Simulation summary

GW (G₀W₀@r²SCAN) run on GaIn₂TeSe₂ (Cm, No. 8) finished: calculated band-gap energy = 1.47 eV
rVV10 run on Hf4TaSe10 (P-3m1), neutral F interstitial, 45-atom cell, from the pure elements finished: ΔE_f = -1.86 eV
DFT (PBEsol) run on InTiHf₃ (Cmcm, No. 63) finished: ΔE_f = -0.10 eV per atom
PBEsol+DMFT run on MgRh3Zn2O8 (R-3m), neutral O vacancy (next to 3 Rh and 1 Zn), 28-atom cell finished: largest paramagnetic-state d-shell local moment at long times = 0.000 μ_B, maximum short-time (τ = 0) d-shell moment = 1.119 μ_B
r²SCAN+SOC run on GaPt₆Y (P4/mmm, No. 123), Pd_Pt (next to 2 Ga, 8 Pt and 2 Y), 1 out of 24 finished: electronic DOS in a window of about ±0.4 eV centered on the Fermi energy = 0.590 states/eV per atom
WC run on AgBa₈As₅ (I4̄, No. 82), Ge_As (site 1 of 2), 20% Ge doping (remark: doubtful: differences from other cells or methods may come from unequal k-meshes, smearings or other settings) finished: largest single-site spin moment (m_max) = 0.710 μ_B
mBEEF run on ZnFrI₃ (010) (Cmc2₁, No. 36), 14.7-Å-thick slab (remark: doubtful: it includes the strain energy of another functional's geometry) finished: surface energy σ = 0.07 J/m²
r²SCAN+D3(BJ)-ATM run on HgCd₂SSe₂ (100) (Cmc2₁, No. 36), 12.8-Å-thick slab finished: electron affinity (EA) = 4.51 eV
HSE06 hybrid DFT run on β-Cu₄Ti (100), 8.9-Å-thick slab finished: vacuum work function = 4.18 eV
HSE03 run on CsCl2 (C2/m), (010) surface, 7.1 Å film finished: calculated band-gap energy = 2.07 eV
DFT (PBEsol) run on Mo₄NbTa₃ (P4/mmm, No. 123), Hf_Nb, 1 out of 4 finished: electronic DOS in a window of about ±0.4 eV centered on the Fermi energy = 0.745 states/eV per atom
GAM run on LaTaO4 (Cmc21), (110) surface, 11.4 Å film finished: valence band maximum below the vacuum level = 5.63 eV
GAM run on BaRu2Ge2 (Fddd), (010) surface, 13.1 Å film (remark: doubtful: it includes the strain energy of another functional's geometry) finished: surface energy σ = 1.21 J/m²
r²SCAN+rVV10 run on Fe₃As (P6₃/mmc, No. 194) (remark: doubtful: it includes the strain energy of another functional's geometry) finished: ΔE_f = -0.04 eV per atom
PET-OMAD-S (machine-learned potential) run on TiHfSe₃Te (P3m1, No. 156), Bi_Te, 1 out of 4 (remark: doubtful: it includes the strain energy of another functional's geometry) finished: energy of substitution = 1.22 eV
r2SCAN meta-GGA run on MgScPtCu (F-43m), Pd substituting for Pt, 1 in 8 finished: cell parameter a = 6.398 Å, average bond length at the dopant site (8 nearest neighbors) = 2.781 Å, relative change in volume per atom = 0.131 %